Sn4SeTe3 (space group P2/c, monoclinic), Sn_{Se}^0 center, 32-atom host supercell, chemical potentials taken from the elemental phases by mBEEF (remark: doubtful: it includes the strain energy of another functional's geometry) -> defect formation energy 1.02 eV
K2NiF4-type Rb2NiF4, V_{Rb}^0 center, 28-atom host supercell, chemical potentials taken from the elemental phases by r²SCAN -> defect formation energy 4.95 eV
AgIn6Au5Sn3 (space group P1, triclinic), V_{Sn}^0 center (site 2 of 3), 30-atom host supercell, chemical potentials taken from the elemental phases by optB88-vdW (remark: doubtful: it includes the strain energy of another functional's geometry) -> defect formation energy 0.33 eV
HfTiS2Se2 (space group C2/m, monoclinic), Hf_{Ti}^0 center, 36-atom host supercell, chemical potentials taken from the elemental phases by r2SCAN+D3(BJ) -> defect formation energy -0.77 eV
RuCu3Zn4 (space group P4/mmm, tetragonal), V_{Zn}^0 center, 32-atom host supercell, chemical potentials taken from the elemental phases by MACE-MPA-0 (machine-learned potential) -> defect formation energy 1.51 eV
Sc5CuS8 (space group F-43m, cubic), Cu_{S}^0 center (next to 4 Sc), 28-atom host supercell, chemical potentials taken from the elemental phases by r²SCAN -> defect formation energy 5.67 eV
Sc2Cu2Si3 (space group P21/m), neutral Si vacancy (6-fold site), 28-atom cell, from the pure elements by GGA-PBEsol -> defect formation energy 2.60 eV
InGa5Al2P8 (space group Pm), neutral Ga vacancy (site 3 of 5), 32-atom cell, from the pure elements by HSE (remark: doubtful: it includes the strain energy of another functional's geometry) -> defect formation energy 5.28 eV
GeTiTe3, V_{Te}^0 center in a sheet, 30-atom host supercell, chemical potentials taken from the elemental phases by GGA-PBEsol -> defect formation energy 1.33 eV
Ti6InBi (space group Amm2), neutral Ti vacancy (site 3 of 4), 32-atom cell, from the pure elements by GGA-PBEsol -> defect formation energy 1.40 eV
Fe5Co6Ga (space group Immm, orthorhombic), Fe_{Co}^0 center (next to 6 Co, 6 Fe and 2 Ga), 24-atom host supercell, chemical potentials taken from the elemental phases by r²SCAN -> defect formation energy 0.49 eV
MgY2In9 (space group P4/mmm), neutral Y vacancy, 24-atom cell, from the pure elements by GGA-PBEsol -> defect formation energy 2.29 eV
Ni5Si (space group Pmmn, orthorhombic), V_{Ni}^0 center (site 2 of 3), nickel-rich, 24 atoms/cell by r²SCAN -> defect formation energy 1.32 eV
MgLa2Au3Ga4 (space group P-4m2), neutral C interstitial, 30-atom cell, from the pure elements by r²SCAN -> defect formation energy 1.73 eV
InGa3PAs3 (space group Pmm2, orthorhombic), V_{Ga}^0 center (next to 4 As), 32-atom host supercell, chemical potentials taken from the elemental phases by vdW-DF-cx (remark: doubtful: it includes the strain energy of another functional's geometry) -> defect formation energy 3.05 eV
SrAu4Zn6 (space group P-6m2, hexagonal), V_{Zn}^0 center (11-fold site), 33-atom host supercell, chemical potentials taken from the elemental phases by r2SCAN+D3(BJ)-ATM -> defect formation energy 0.85 eV
Ni5Cu4 (space group I4/mmm, tetragonal), V_{Cu}^0 center, nickel-rich, 27 atoms/cell by MACE-MPA-0 (machine-learned potential) -> defect formation energy 1.49 eV
MgLa2Sn9 (space group P4/mmm, tetragonal), V_{Sn}^0 center (site 2 of 4), 24-atom host supercell, chemical potentials taken from the elemental phases by GGA-PBEsol -> defect formation energy 1.25 eV
HgZnTe2 (space group C222, orthorhombic), Te_{Zn}^0 center (site 2 of 2), 24-atom host supercell, chemical potentials taken from the elemental phases by PET-OMAD-S (machine-learned potential) -> defect formation energy 2.16 eV
HfZrCN (space group P3m1, trigonal), V_{N}^0 center (next to 6 Zr), 32-atom host supercell, chemical potentials taken from the elemental phases by GGA-PBEsol -> defect formation energy 2.84 eV
GaPOS3 (space group P1, triclinic), V_{O}^0 center, 36-atom host supercell, chemical potentials taken from the elemental phases by GGA-PBEsol -> defect formation energy 3.60 eV
Pb6SnSe7 (space group C2/m), neutral Pb-on-Se antisite (site 1 of 4), 42-atom cell, from the pure elements by HSE (remark: doubtful: it includes the strain energy of another functional's geometry) -> defect formation energy 3.28 eV
Hf4BC3 (space group Pm-3m, cubic), Hf_{i}^0 center, 32-atom host supercell, chemical potentials taken from the elemental phases by AM05 (remark: doubtful: it includes the strain energy of another functional's geometry) -> defect formation energy 7.50 eV
La2Se3 (space group P21/m, monoclinic), V_{Se}^0 center (6-fold site), selenium-rich, 30 atoms/cell by SevenNet-0 (machine-learned potential) (remark: doubtful: a label or description may not fit the structure that was computed) -> defect formation energy 2.30 eV
TaNbW6 (space group P4/mmm, tetragonal), Nb_{Ta}^0 center, 32-atom host supercell, chemical potentials taken from the elemental phases by optB88-vdW (remark: doubtful: it includes the strain energy of another functional's geometry) -> defect formation energy 0.12 eV
InAl3Sb4 (space group I-42m, tetragonal), V_{Al}^0 center (site 1 of 2), 32-atom host supercell, chemical potentials taken from the elemental phases by r2SCAN+SOC (remark: doubtful: it includes the strain energy of another functional's geometry) -> defect formation energy 2.84 eV
Ru3Pt4NiAl4 (space group Cm), neutral Al vacancy (next to 4 Pt and 3 Ru), 36-atom cell, from the pure elements by HSE (remark: doubtful: it includes the strain energy of another functional's geometry) -> defect formation energy 3.66 eV
Sc3Co2Pd (space group P4/mmm, tetragonal), Co_{Pd}^0 center, 24-atom host supercell, chemical potentials taken from the elemental phases by r2SCAN+rVV10 -> defect formation energy 1.47 eV
NbW3S3Se5 (space group Cm, monoclinic), V_{W}^0 center (site 2 of 3), 24-atom host supercell, chemical potentials taken from the elemental phases by rVV10 (remark: doubtful: the cell, or its vacuum, may be too small for this result) -> defect formation energy 3.08 eV
BeInAlSe4 (space group I-4, tetragonal), V_{Be}^0 center, 56-atom host supercell, chemical potentials taken from the elemental phases by r²SCAN -> defect formation energy 3.35 eV
TiW2NbSe8 (space group P-6m2), neutral W vacancy, 36-atom cell, from the pure elements by rVV10 -> defect formation energy 4.11 eV
In2Ga3As3Sb2 (space group I-4m2, tetragonal), Ga_{In}^0 center, 30-atom host supercell, chemical potentials taken from the elemental phases by r²SCAN -> defect formation energy -0.04 eV